1. BaGa2GeO6 [No. 146], R3 order with 33% unlike pairs: LAK (remark: doubtful: it includes the strain energy of another functional's geometry) energy relative to the R-3 order with 67% unlike pairs 86.50 meV/atom
2. BaAl2TiO6 [No. 148], R-3 order with 33% unlike pairs: hybrid DFT (HSE06) energy relative to the R-3 order with 67% unlike pairs 64.38 meV/atom
3. Ag2TeBr6 [R-3], R3 order with 67% unlike pairs: r2SCAN+D3(BJ) energy relative to the R-3 order with 67% unlike pairs 0.010 meV/atom
4. Sc2InGaO6 [No. 146], R3 order with 33% unlike pairs: DFT (r2SCAN) energy relative to the R-3 order with 67% unlike pairs -2.607 meV/atom